Calculated properties

[r²SCAN] MoV₂Ge (space group No. 131): volume = 14 Å^3/atom
[r2SCAN+rVV10] BaLaCuS3 (space group Pnma): volume = 25 Å^3/atom
[r2SCAN+U] Mn₄OF₆ (space group No. 186): volume = 12 Å^3/atom
[r²SCAN] Zn₂Ca₃Sr₄ (space group No. 12): volume = 42 Å^3/atom
[r²SCAN] AgCu₂PtSc₄ (space group No. 166): volume = 18 Å^3/atom
[r2SCAN+rVV10] InRbAs (space group No. 12): volume = 33 Å^3/atom
[r²SCAN] Rb₄IO₅ (space group No. 79): volume = 20 Å^3/atom
[r²SCAN] AgK₂RbF₄ (space group No. 63): volume = 20 Å^3/atom